| Crystal | Symmetry | Case | Functional | Result |
|---|---|---|---|---|
| AsW | Cmcm, #63 | biaxially strained by -3% in the (001) plane | PET-OMAD-S (machine-learned potential) | energy difference ΔE with respect to the unstrained lattice 38.95 meV atom⁻¹; direction-averaged in-plane stress σ_ip (positive for tension) -14.06 GPa |
| Fe2Mn2Ni6PdPt5 | Fmm2, #42 | - | PBEsol | calculated E_g 0.00 eV |
| Au2In6Pd | C2/m, #12 | atomic ordering with C2/m symmetry | PBEsol | formation energy from the elements -0.33 eV/atom |
| Hf4ZrTiN4O6 | Cm | at 4 GPa | PBEsol | median ħω of optical transitions 6.586 eV |